Simulation summary

Fm-3m LiCl (100) covered by Pm-3m YZn (100)
functional: r2SCAN+rVV10
shortest interatomic distance across the interface: 2.81 Å
dipole-induced potential shift at the interface: 0.971 eV

P6<sub>3</sub>mc AlN (0001)B covered by P-3m1 PtSe<sub>2</sub> (0001), fit 3
functional: r2SCAN+rVV10
shortest interatomic distance across the interface: 2.43 Å
dipole-induced potential shift at the interface: 0.345 eV